DFT results

r²SCAN predicts that KBeF3 (space group Pnma) has an electronic permittivity of 1.84. r²SCAN gives calcite-type gallium borate (space group R-3c) an electronic permittivity of 3.46, a lowest optical vibration at Γ of 223 cm⁻¹ and a highest vibration at Γ, with the longitudinal shift of 1421 cm⁻¹. r²SCAN gives Cu2AuNbSe4 (space group P-42m) an electronic permittivity of 7.26, a lowest optical vibration at Γ of 43 cm⁻¹, a highest vibration at Γ, with the longitudinal shift of 305 cm⁻¹ and a polar coupling factor 1/ε∞ − 1/ε0 of 0.0071. r²SCAN predicts that Zr3Ac2O9 (space group Pmma) has an electronic permittivity of 4.34, a lowest optical vibration at Γ of 36 cm⁻¹, a highest vibration at Γ, with the longitudinal shift of 803 cm⁻¹ and a mean frequency of the polar vibrations of 98 cm⁻¹.